Calculated properties

- ordered HgS0.6Se0.4 (R3m): LDA Voigt–Reuss–Hill shear modulus 15.15 GPa, isotropic Young's modulus in the Voigt–Reuss–Hill (VRH) scheme 41.99 GPa, elastic stiffness coefficient c11 87.31 GPa, elastic stiffness coefficient c12 50.62 GPa, elastic stiffness coefficient c13 45.51 GPa, elastic stiffness coefficient c33 94.74 GPa
- HgZnSTe (R3m): MACE-MPA-0 (machine-learned potential) Voigt–Reuss–Hill shear modulus 12.05 GPa, isotropic Young's modulus in the Voigt–Reuss–Hill (VRH) scheme 32.63 GPa, elastic stiffness coefficient c11 50.33 GPa, elastic stiffness coefficient c12 26.45 GPa, elastic stiffness coefficient c13 27.41 GPa, elastic stiffness coefficient c33 81.35 GPa